DFT results

- Sc3Se4 (C2/m): r2SCAN+rVV10 ΔR between polarizations at 633 nm 5 points, mean imaginary relative permittivity ε″ due to interband transitions in the 800–2500 nm range 3.4, mean absorption cross section per unit volume of a small sphere in water at wavelengths from 700 to 1350 nm 12.7 μm² per μm³, mean absorption cross section per unit volume of a small sphere in water at wavelengths from 400 to 700 nm 7.7 μm² per μm³
- hexagonal gadolinium indate: r2SCAN meta-GGA r2SCAN BTE mean free path Λ50 at 50% thermal conductivity accumulation at 300 K 132.7 nm, four-phonon scattering fraction for heat-carrying modes at 300 K from the Boltzmann transport equation with r2SCAN 4.0 %
- LaCuTe2 (P21/c), (111) surface: r2SCAN meta-GGA surface energy γ 0.37 J/m^2
- PbCu3Mg3Cd2V6O24 (P1): r2SCAN+U (remark: the magnetic order is undecided) total magnetic moment per atom 0.03 μB/atom
- LiBaGe₂ (#62), (001) surface plane: r2SCAN meta-GGA surface energy γ 0.38 J/m^2
- antiperovskite Mn₃RhN (#221): r2SCAN, for the best-conducting or the mean polarisation (remark: above a zero of ε1 at 0.87 eV that is too damped to count) lowest plasmon energy (best-conducting or mean polarization) 18.39 eV
- Ba₃Pd₂Au₃ (#63): r2SCAN meta-GGA mean imaginary relative permittivity ε″ due to interband transitions in the 800–2500 nm range 22.0, mean absorption cross section per unit volume of a small sphere in water at wavelengths from 700 to 1350 nm 9.3 μm² per μm³, mean absorption cross section per unit volume of a small sphere in water at wavelengths from 400 to 700 nm 22.6 μm² per μm³
- ZrTe4 (P4/mcc): Boltzmann equation in r2SCAN+rVV10 proportion of κL due to wave-like phonon tunnelling at 300 K (Boltzmann equation, r2SCAN) 2.00 %, average phonon linewidth-to-frequency ratio at 300 K from the Boltzmann transport equation with r2SCAN 1.30 %
- Ga₃Se (#166), (101̄1) surface plane: r2SCAN+rVV10 vacuum work function 4.43 eV
- BaP₂ (#14): HSE06 hybrid DFT theoretical band gap Eg 1.12 eV
- BiMg₂O₂(AsO₄) (#63): HSE06 hybrid DFT theoretical minimum direct band gap 4.86 eV, theoretical fundamental gap including spin–orbit effects 4.48 eV, theoretical density 5.41 g/cc, energy relative to competing phases 7 meV/atom
- Nb₄Pd₅ (#139), (100) surface plane: r2SCAN meta-GGA vacuum work function 4.24 eV